Calculated properties

## a-InGaZnO4 (low density, 5.53 g/cc), Ga atom (neighbours O at 1.80, 1.82 and 1.86 Å; H at 1.69 Å; nearest metal Ga at 3.15 Å; 1.69 Å from the defect) at an O vacancy holding one H (charge -1; as H on metal; the missing O was bonded to 3 In and 1 Ga; nearest metals Zn at 1.4 Å, In at 1.8 Å, In at 2.3 Å, Ga at 3.0 Å and Ga at 3.5 Å)
HSE06 on r2SCAN geometries results
remark: such values missed their lab check; a learned potential made the glass; metals trap two of the electrons, and in HSE06 such forms are almost never as stable as charge +1; includes a lasting rearrangement of the glass
⁷¹Ga QCC (C_Q): -21.5 MHz
electric field gradient asymmetry parameter: 0.78